DFT results

CuGaO$_2$ grown at 1100 °C (anion share 0.95, Cu share 0.5) with Na at a doping level of 10^20.7 cm⁻³ was studied in our DFT code (r2SCAN), where its dopant supersaturation equals 0.0762 eV.

Within VASP (PBEsol), CuGaS$_2$ grown in a hydrogen ambient (10^−1.5 bar, 950 °C, anion share 1, Cu share 1) with Li at a doping level of 10^18.5 cm⁻³ and given a post-growth anneal at 375 °C (remark: hydrogen from H2 or its compound with the anion, whichever gives it the lower chemical potential) is found to have a dopant supersaturation of -0.848 eV.

Within HSE06 defect energies in mass action, InSe, doped with 10^17.2 cm⁻³ Cd, grown at 570 °C with anion share 1 is found to have a dopant supersaturation of 0.193 eV.

Li-doped ZnSe (10^19.9 cm⁻³) grown at 1000 °C with an anion share of 1 was studied in VASP (PBEsol with hybrid band edges), where its dopant supersaturation equals -0.167 eV.